Computed values

Compound & Space group & System & experimental value & Functional & Remark & Formation enthalpy [eV per atom] \\
\hline
ordered GeS0.5Se0.5 & Pm & - & - & r²SCAN+rVV10 & - & -0.3 \\
calcite calcium carbonate & - & - & formation enthalpy -1206.9 kJ/mol (calcite) & r2SCAN meta-GGA & - & -2.5 \\
Al3PAs2 & I-4m2 & - & - & r²SCAN+D3(BJ) & doubtful: it includes the strain energy of another functional's geometry & -0.6 \\
LiAgF2 & Pmn2_1 & - & - & DFT (PBE) & - & -1.9 \\
Hf4C3Si & P6_3/mmc & - & - & PBE+rVV10L & doubtful: it includes the strain energy of another functional's geometry & -1.0 \\
Co2RuSi6 & P-3m1 & - & - & DFT (PBEsol) & - & -0.5 \\
Ag2PbGeSe4 & I-4 & - & - & DFT (PBE) & - & -0.2 \\
LiBeN & P21/c & - & - & PET-MAD-S 1.6 (machine-learned potential) & - & -1.0 \\
TiMo2SnS8 & C2/m & - & - & r2SCAN meta-GGA & - & -0.8 \\
WTa3N4 & P-3m1 & - & - & DFT-LDA & - & -1.3 \\
InAl2N2As & Imm2 & - & - & DFT (PBE) & doubtful: it includes the strain energy of another functional's geometry & -0.7 \\
Ga2Al3P2As3 & R3m & - & - & PET-MAD-S 1.6 (machine-learned potential) & - & -0.6 \\
Nd5Fe6Bi18 & F-43m & - & - & DFT (PBE) & - & -0.1 \\
Ta8C3N5 & Pmm2 & Pmm2 ordering, 42% unlike pairs & - & DFT (PBE) & - & -0.8 \\
ferroelectric orthorhombic hafnium oxide & - & - & HfO2 (phase not stated): formation enthalpy -271.1 kcal/mol (298 K) & PW91 & doubtful: it includes the strain energy of another functional's geometry & -3.6 \\
TaSiC2 & R3m & - & - & SCAN & doubtful: it includes the strain energy of another functional's geometry & 0.0 \\
In3GaTe4 & I-42m & - & - & PW91 & doubtful: it includes the strain energy of another functional's geometry & -0.3 \\
TiV2NbO8 & Cmm2 & - & - & r²SCAN+rVV10 & doubtful: it includes the strain energy of another functional's geometry & -2.9 \\
YInGa2Al2N6 & Cm & - & - & DFT (PBE) & doubtful: it includes the strain energy of another functional's geometry & -0.7 \\
BaNb2V2O11 & R-3m & - & - & DFT (PBEsol) & doubtful: it includes the strain energy of another functional's geometry & -2.7 \\
GeSi3O8 & C2 & - & - & SevenNet-l3i5+D3(BJ) (machine-learned potential) & - & -2.5 \\
Zn4SSe2Te & C2/m & - & - & DFT (PBEsol) & - & -0.4 \\
AgCu2Al3 & P4/mmm & - & - & DFT (PBEsol) & - & -0.1 \\
vanadium dioxide & Imma & ferromagnetically ordered & VO2 (P21/c): formation enthalpy -713 kJ/mol (298 K) & r2SCAN meta-GGA & doubtful: it includes the strain energy of another functional's geometry & -2.6 \\